Formula & Symmetry & Theory & Magnetization M [Bohr magnetons per atom] \\
\hline
LaPd2Ge2 & I4/mmm & r²SCAN & 0.00 \\